Simulation summary

GdAu$_{3}$O$_{6}$ (No. 15) by HSEsol -> enthalpy of formation -0.97 eV/atom
CrF2 (P21/c) by r2SCAN+U -> enthalpy of formation -2.69 eV/atom; vs lab value: formation enthalpy = -778 kJ/mol (298 K)
CuBeSe2 (I-42d) by r2SCAN -> enthalpy of formation -0.50 eV/atom
Zr$_{2}$NbO$_{2}$N$_{3}$ (No. 36) by r2SCAN -> enthalpy of formation -2.30 eV/atom